DFT results

According to r²SCAN+rVV10, orthorhombic GeICl (Pnma) has an average Bader charge of Ge of 0.96 e, an average Bader charge of I of -0.35 e and an average Bader charge of Cl of -0.61 e. At the r²SCAN+rVV10 level, tetragonal TcRb2I2Cl4 (I4/mmm) shows an average Bader charge of Rb of 0.87 e, an average Bader charge of Tc of 1.50 e, an average Bader charge of I of -0.40 e and an average Bader charge of Cl of -0.61 e.